DFT results

When the Si–Y complex (Si_Hf–Y_Hf) in monoclinic hafnium oxide (charge 0, spin 1/2, about C1 symmetry, nucleus: O with 3 Hf at 2.12 to 2.16 Å and 1 O at 2.13 Å, with the most spin) is calculated with PBEsol on HSE06 geometries (remark: a lower, rearranged state exists), the isotropic ¹⁷O hyperfine constant A_iso is -51.8 MHz, the ¹⁷O dipolar hyperfine coupling T (A∥ = a_iso + 2T) is -71.7 MHz, the ¹⁷O quadrupole coupling constant is -5.91 MHz and the Voronoi spin population of the atom is 0.450 electrons.